Calculated properties

Crystal, Symmetry, Case, Theory, Remark, Result
AgZn2GaTe4, I-42m, 300 K, r²SCAN+rVV10, -, "κL,a 4.6 W m⁻¹ K⁻¹; lattice thermal conductivity along the b axis 4.6 W m⁻¹ K⁻¹; lattice thermal conductivity κl in the c direction 4.2 W m⁻¹ K⁻¹"
Sr2MgMoO6, P21/c, at 600 K, r²SCAN, -, "κL,a 1.8 W m⁻¹ K⁻¹; lattice thermal conductivity along the b axis 1.8 W m⁻¹ K⁻¹; lattice thermal conductivity κl in the c direction 1.6 W m⁻¹ K⁻¹"
InGeO3, P-31m, at 600 K, r²SCAN, -, phonon thermal conductivity (κph) 9.1 W m⁻¹ K⁻¹; lattice thermal conductivity without isotope scattering 9.1 W m⁻¹ K⁻¹; κL at 100 nm grain size 4.8 W m⁻¹ K⁻¹; thermal diffusivity of the lattice 3.5 mm²/s; volumetric specific heat at constant volume 2.63 MJ/(m³ K); heat-capacity-weighted mean anharmonic linewidth relative to frequency (%) 2.7
Ru2ZrSn, Fm-3m, 300 K, r²SCAN, -, phonon thermal conductivity (κph) 27 W m⁻¹ K⁻¹; lattice thermal conductivity without isotope scattering 37 W m⁻¹ K⁻¹; κL at 100 nm grain size 18 W m⁻¹ K⁻¹; thermal diffusivity of the lattice 12 mm²/s; volumetric specific heat at constant volume 2.34 MJ/(m³ K); heat-capacity-weighted mean anharmonic linewidth relative to frequency (%) 0.22
NaLi2Ba3H9, P-3m1, 300 K, r²SCAN, -, phonon thermal conductivity (κph) 3.7 W m⁻¹ K⁻¹; lattice thermal conductivity without isotope scattering 3.8 W m⁻¹ K⁻¹; κL at 100 nm grain size 2.7 W m⁻¹ K⁻¹; thermal diffusivity of the lattice 2.0 mm²/s; volumetric specific heat at constant volume 1.84 MJ/(m³ K); heat-capacity-weighted mean anharmonic linewidth relative to frequency (%) 4.9
β-gallium oxyhydroxide, -, 600 K, r²SCAN, -, "κL,a 7.8 W m⁻¹ K⁻¹; lattice thermal conductivity along the b axis 4.6 W m⁻¹ K⁻¹; lattice thermal conductivity κl in the c direction 4.9 W m⁻¹ K⁻¹"
durangite (NaAl(AsO4)F), -, 600 K, r²SCAN, -, "κL,a 3.3 W m⁻¹ K⁻¹; lattice thermal conductivity along the b axis 3.3 W m⁻¹ K⁻¹; lattice thermal conductivity κl in the c direction 2.7 W m⁻¹ K⁻¹"
NiGeO3, R-3, 600 K, r²SCAN+U, -, phonon thermal conductivity (κph) 8.2 W m⁻¹ K⁻¹; lattice thermal conductivity without isotope scattering 8.3 W m⁻¹ K⁻¹; κL at 100 nm grain size 5.7 W m⁻¹ K⁻¹; thermal diffusivity of the lattice 2.1 mm²/s; volumetric specific heat at constant volume 3.93 MJ/(m³ K); heat-capacity-weighted mean anharmonic linewidth relative to frequency (%) 2.8
CsNdS2, R-3m, 300 K, r²SCAN+rVV10, -, phonon thermal conductivity (κph) 3.4 W m⁻¹ K⁻¹; lattice thermal conductivity without isotope scattering 3.5 W m⁻¹ K⁻¹; κL at 100 nm grain size 2.5 W m⁻¹ K⁻¹; thermal diffusivity of the lattice 2.7 mm²/s; volumetric specific heat at constant volume 1.28 MJ/(m³ K); heat-capacity-weighted mean anharmonic linewidth relative to frequency (%) 1.7
Sr2GdO4, Pbam, at 600 K, r²SCAN, -, phonon thermal conductivity (κph) 2.7 W m⁻¹ K⁻¹; lattice thermal conductivity without isotope scattering 2.7 W m⁻¹ K⁻¹; κL at 100 nm grain size 2.2 W m⁻¹ K⁻¹; thermal diffusivity of the lattice 1.1 mm²/s; volumetric specific heat at constant volume 2.49 MJ/(m³ K); heat-capacity-weighted mean anharmonic linewidth relative to frequency (%) 5.0
Na2MnCl4, Pbam, at 300 K, r²SCAN+U, -, "κL,a 0.92 W m⁻¹ K⁻¹; lattice thermal conductivity along the b axis 0.92 W m⁻¹ K⁻¹; lattice thermal conductivity κl in the c direction 1.6 W m⁻¹ K⁻¹"
Cu(OH)F (copper hydroxyfluoride), P21/c, 300 K, r²SCAN+rVV10, -, "κL,a 6.3 W m⁻¹ K⁻¹; lattice thermal conductivity along the b axis 7.6 W m⁻¹ K⁻¹; lattice thermal conductivity κl in the c direction 8.8 W m⁻¹ K⁻¹"
Li2CoGeS4, Pc, at 300 K, r²SCAN, -, "κL,a 11 W m⁻¹ K⁻¹; lattice thermal conductivity along the b axis 9.6 W m⁻¹ K⁻¹; lattice thermal conductivity κl in the c direction 9.7 W m⁻¹ K⁻¹"
Mn2CoGe, Imm2, 300 K, r²SCAN, "metallic, and in good metals electrons carry most of the heat; the lattice part leaves out scattering by electrons, so may be too high", phonon thermal conductivity (κph) 6.4 W m⁻¹ K⁻¹; lattice thermal conductivity without isotope scattering 6.5 W m⁻¹ K⁻¹; κL at 100 nm grain size 5.6 W m⁻¹ K⁻¹; thermal diffusivity of the lattice 2.2 mm²/s; volumetric specific heat at constant volume 2.96 MJ/(m³ K); heat-capacity-weighted mean anharmonic linewidth relative to frequency (%) 1.7
Dy2O2S (dysprosium oxysulfide), P-3m1, 600 K, r²SCAN, -, "κL,a 8.2 W m⁻¹ K⁻¹; lattice thermal conductivity along the b axis 8.2 W m⁻¹ K⁻¹; lattice thermal conductivity κl in the c direction 5.5 W m⁻¹ K⁻¹"
Zn5SeS4, P3m1, 300 K, r²SCAN, -, phonon thermal conductivity (κph) 19 W m⁻¹ K⁻¹; lattice thermal conductivity without isotope scattering 20 W m⁻¹ K⁻¹; κL at 100 nm grain size 6.4 W m⁻¹ K⁻¹; thermal diffusivity of the lattice 10 mm²/s; volumetric specific heat at constant volume 1.87 MJ/(m³ K); heat-capacity-weighted mean anharmonic linewidth relative to frequency (%) 1.8
SrFe2(P2O7)2, P-1, 300 K, r²SCAN+U, -, phonon thermal conductivity (κph) 2.6 W m⁻¹ K⁻¹; lattice thermal conductivity without isotope scattering 2.6 W m⁻¹ K⁻¹; κL at 100 nm grain size 2.2 W m⁻¹ K⁻¹; thermal diffusivity of the lattice 1.2 mm²/s; volumetric specific heat at constant volume 2.19 MJ/(m³ K); heat-capacity-weighted mean anharmonic linewidth relative to frequency (%) 2.3
KMgBO3, P213, 300 K, r²SCAN, -, phonon thermal conductivity (κph) 2.4 W m⁻¹ K⁻¹; lattice thermal conductivity without isotope scattering 2.4 W m⁻¹ K⁻¹; κL at 100 nm grain size 2.0 W m⁻¹ K⁻¹; thermal diffusivity of the lattice 1.1 mm²/s; volumetric specific heat at constant volume 2.17 MJ/(m³ K); heat-capacity-weighted mean anharmonic linewidth relative to frequency (%) 3.1
Li2TaNbO4, P-6m2, 300 K, r²SCAN, -, phonon thermal conductivity (κph) 20 W m⁻¹ K⁻¹; lattice thermal conductivity without isotope scattering 20 W m⁻¹ K⁻¹; κL at 100 nm grain size 15 W m⁻¹ K⁻¹; thermal diffusivity of the lattice 6.2 mm²/s; volumetric specific heat at constant volume 3.27 MJ/(m³ K); heat-capacity-weighted mean anharmonic linewidth relative to frequency (%) 1.6
NbS2F2, P-1, 600 K, r²SCAN+rVV10, -, "κL,a 6.8 W m⁻¹ K⁻¹; lattice thermal conductivity along the b axis 10 W m⁻¹ K⁻¹; lattice thermal conductivity κl in the c direction 2.6 W m⁻¹ K⁻¹"
MgBeTe2, I-42d, 300 K, r²SCAN+rVV10, -, phonon thermal conductivity (κph) 15 W m⁻¹ K⁻¹; lattice thermal conductivity without isotope scattering 17 W m⁻¹ K⁻¹; κL at 100 nm grain size 7.1 W m⁻¹ K⁻¹; thermal diffusivity of the lattice 11 mm²/s; volumetric specific heat at constant volume 1.35 MJ/(m³ K); heat-capacity-weighted mean anharmonic linewidth relative to frequency (%) 0.48
cryolite (sodium hexafluoroaluminate), -, 300 K, r²SCAN, -, "κL,a 1.4 W m⁻¹ K⁻¹; lattice thermal conductivity along the b axis 1.6 W m⁻¹ K⁻¹; lattice thermal conductivity κl in the c direction 1.5 W m⁻¹ K⁻¹"
ScZrMoO6, P42nm, 600 K, r²SCAN+U, -, phonon thermal conductivity (κph) 3.2 W m⁻¹ K⁻¹; lattice thermal conductivity without isotope scattering 3.3 W m⁻¹ K⁻¹; κL at 100 nm grain size 2.9 W m⁻¹ K⁻¹; thermal diffusivity of the lattice 1.0 mm²/s; volumetric specific heat at constant volume 3.19 MJ/(m³ K); heat-capacity-weighted mean anharmonic linewidth relative to frequency (%) 7.3
gupeiite (triiron silicide), -, 600 K, r²SCAN, "metallic, and in good metals electrons carry most of the heat; by PBEsol, their part is 28 W/(m K) at 300 K; the lattice part leaves out scattering by electrons, so may be too high", phonon thermal conductivity (κph) 6.3 W m⁻¹ K⁻¹; lattice thermal conductivity without isotope scattering 6.3 W m⁻¹ K⁻¹; κL at 100 nm grain size 6.0 W m⁻¹ K⁻¹; thermal diffusivity of the lattice 1.7 mm²/s; volumetric specific heat at constant volume 3.62 MJ/(m³ K); heat-capacity-weighted mean anharmonic linewidth relative to frequency (%) 3.7
MgCo2V2O8, C2/m, 600 K, r²SCAN+U, -, phonon thermal conductivity (κph) 3.7 W m⁻¹ K⁻¹; lattice thermal conductivity without isotope scattering 3.7 W m⁻¹ K⁻¹; κL at 100 nm grain size 3.0 W m⁻¹ K⁻¹; thermal diffusivity of the lattice 1.1 mm²/s; volumetric specific heat at constant volume 3.44 MJ/(m³ K); heat-capacity-weighted mean anharmonic linewidth relative to frequency (%) 4.2
HfS2 (hafnium disulfide), P21/m, 600 K, r²SCAN, -, phonon thermal conductivity (κph) 4.2 W m⁻¹ K⁻¹; lattice thermal conductivity without isotope scattering 4.3 W m⁻¹ K⁻¹; κL at 100 nm grain size 3.0 W m⁻¹ K⁻¹; thermal diffusivity of the lattice 2.1 mm²/s; volumetric specific heat at constant volume 2.01 MJ/(m³ K); heat-capacity-weighted mean anharmonic linewidth relative to frequency (%) 2.7
stannite CZTS, -, 600 K, r²SCAN, -, phonon thermal conductivity (κph) 4.1 W m⁻¹ K⁻¹; lattice thermal conductivity without isotope scattering 4.1 W m⁻¹ K⁻¹; κL at 100 nm grain size 2.3 W m⁻¹ K⁻¹; thermal diffusivity of the lattice 2.0 mm²/s; volumetric specific heat at constant volume 2.04 MJ/(m³ K); heat-capacity-weighted mean anharmonic linewidth relative to frequency (%) 4.9
InPS4, I-4, at 300 K, r²SCAN, -, phonon thermal conductivity (κph) 3.9 W m⁻¹ K⁻¹; lattice thermal conductivity without isotope scattering 3.9 W m⁻¹ K⁻¹; κL at 100 nm grain size 2.4 W m⁻¹ K⁻¹; thermal diffusivity of the lattice 2.7 mm²/s; volumetric specific heat at constant volume 1.42 MJ/(m³ K); heat-capacity-weighted mean anharmonic linewidth relative to frequency (%) 1.3
TiSb3S8, R-3m, at 600 K, r²SCAN+rVV10, "metallic, and in good metals electrons carry most of the heat; the lattice part leaves out scattering by electrons, so may be too high", phonon thermal conductivity (κph) 2.6 W m⁻¹ K⁻¹; lattice thermal conductivity without isotope scattering 2.6 W m⁻¹ K⁻¹; κL at 100 nm grain size 1.9 W m⁻¹ K⁻¹; thermal diffusivity of the lattice 1.5 mm²/s; volumetric specific heat at constant volume 1.77 MJ/(m³ K); heat-capacity-weighted mean anharmonic linewidth relative to frequency (%) 6.9
Cu2FeSiS4, I-42m, 600 K, r²SCAN, -, "κL,a 3.4 W m⁻¹ K⁻¹; lattice thermal conductivity along the b axis 3.4 W m⁻¹ K⁻¹; lattice thermal conductivity κl in the c direction 3.2 W m⁻¹ K⁻¹"
Mn6SbO12, R-3, 600 K, r²SCAN+U, "metallic, and in good metals electrons carry most of the heat; the lattice part leaves out scattering by electrons, so may be too high", phonon thermal conductivity (κph) 2.0 W m⁻¹ K⁻¹; lattice thermal conductivity without isotope scattering 2.0 W m⁻¹ K⁻¹; κL at 100 nm grain size 1.8 W m⁻¹ K⁻¹; thermal diffusivity of the lattice 0.54 mm²/s; volumetric specific heat at constant volume 3.66 MJ/(m³ K); heat-capacity-weighted mean anharmonic linewidth relative to frequency (%) 6.2
Mg2Pd3O8, C2/m, 600 K, r²SCAN, -, "κL,a 6.4 W m⁻¹ K⁻¹; lattice thermal conductivity along the b axis 16 W m⁻¹ K⁻¹; lattice thermal conductivity κl in the c direction 17 W m⁻¹ K⁻¹"